Relaxed structures from a DFT study of the gas-phase ligand exchange TaH(CH3O)4 + SiH4 → TaH2(CH3O)3 + SiH3OCH3

They can include metastable forms and fragments. Learned potentials proposed many of the starting structures.

The products' complex (4 C, 17 H, 4 O, 1 Si and 1 Ta atoms, singlet), relaxed in ωB97X-D3(BJ):
27
pbc="F F F"
Ta 0.846 0.026 0.324
C -1.383 1.964 1.517
H -2.247 1.313 1.295
H -1.44 2.848 0.858
H -1.463 2.301 2.565
O -0.18 1.283 1.322
C -1.932 -1.817 0.275
H -2.872 -1.99 -0.268
H -2.146 -1.518 1.311
H -1.328 -2.735 0.285
O -1.182 -0.78 -0.359
C 1.516 -1.976 -2.071
H 1.672 -1.369 -2.979
H 2.29 -2.761 -2.035
H 0.527 -2.462 -2.143
O 1.596 -1.175 -0.93
C 2.949 1.726 1.814
H 3.591 2.434 1.265
H 3.545 1.262 2.617
H 2.104 2.276 2.263
O 2.483 0.729 0.936
H 0.427 -1.296 1.452
Si -1.668 0.085 -1.73
H -0.846 -0.141 -2.938
H -2.973 -0.603 -2.012
H -2.024 1.5 -1.492
H 0.141 0.874 -1.144
